{"compound": "hydroxylated monoclinic HfO2(-111), with 2.3 terminal OH and 2.3 bridging OH per nm²", "system": "band of the antisymmetric deformation of CH3 bonded to C (2 modes per cell) at the reacting site after the step O-H* + Ru(EtCp)(dmpd) → O-Ru(EtCp)* + Hdmpd (dmpd = 2,4-dimethylpentadienyl), 1.3 nm² cell", "method": "GGA-PBEsol", "remark": "such values missed their lab check in r2SCAN+rVV10; the product may have lower forms", "harmonic wavenumber (intensity-weighted mean) [cm-1]": 1422}
{"compound": "OH-terminated α-cristobalite SiO2(101) with 4.9 single Si-OH groups per nm²", "system": "band of the bend of OH bonded to Si (mixed with the Si-O stretch of OH bonded to Si; motion of the slab's own bonds; the higher in wavenumber of 2 such; 2 modes per cell) at the reacting site after the step Y-O-H* + HfCl4 → Y-O-HfCl3* + HCl (earlier: YCp3 binds at O-H and loses Cp as CpH, then H2O replaces the grafted group's Cp with OH, releasing CpH (twice)), 1.6 nm² surface cell", "method": "r2SCAN+rVV10", "remark": "such values missed their lab check in r2SCAN+rVV10; one OH had gained or lost an atom beforehand, which the equation doesn't show; the product may have lower forms", "harmonic wavenumber (intensity-weighted mean) [cm-1]": 956}
{"compound": "GaN", "system": "complex of aluminum at the gallium position and boron at the gallium position, charge +1, Cs symmetry, local vibrational mode: the 9th highest of 10 found about its light atoms, in a phonon gap", "method": "r²SCAN", "remark": "its lab check passed, but had no case like this; further local modes may be missing", "harmonic wavenumber [cm-1]": 395}